Simulation summary

Calculations on Fe2GaAl (P4/mmm, tetragonal) with PBE yield a lowest optical phonon at the zone centre (negative if imaginary) of 203.8 cm⁻¹.
Calculations on Ag2GaBC2 (P-6m2, hexagonal) with SevenNet-0 (machine-learned potential) yield a lowest optical phonon at the zone centre (negative if imaginary) of -323.2 cm⁻¹.
With PBE+D3(BJ), we obtain for InGaSeTe (P-6m2, hexagonal) a lowest optical phonon at the zone centre (negative if imaginary) of 17.99 cm⁻¹.
With PBEsol, we obtain for MgCdTe2 (P-4m2) (-2.4% uniaxial strain along [001]) (remark: doubtful: the differences between the cells may be largely numerical noise or rounding) a lowest optical phonon at the zone centre (negative if imaginary) of 45.46 cm⁻¹.